GGA-PBEsol run on Hg5SnSTeSe4 (Cm) finished: mean distance from the Hg site to its 6 nearest neighbours = 2.878 Å
GGA-PBEsol run on Pb2HgSnSe2S2 (Pm) finished: mean distance from the Hg site to its 6 nearest neighbours = 2.878 Å
GGA-PBEsol run on HgPb2SnS4 (C2/m) finished: mean distance from the Hg site to its 6 nearest neighbours = 2.800 Å
r²SCAN run on PbHg4S3Se2 (C2/m) finished: mean distance from the Hg site to its 6 nearest neighbours = 2.833 Å